TmZn2 [Imma, No. 74]
functional: r2SCAN
phonon free energy F_ph(50 K): 22 meV atom⁻¹
phonon free energy F_ph(100 K): 17 meV atom⁻¹
phonon free energy F_ph(200 K): -8 meV atom⁻¹
phonon free energy F_ph(298 K): -44 meV atom⁻¹
phonon free energy F_ph(600 K): -199 meV atom⁻¹
phonon free energy F_ph(1000 K): -464 meV atom⁻¹

Ti5CN4 [Immm]
functional: r2SCAN
median phonon energy weighted by contribution to the resistivity at 77 K: 23 meV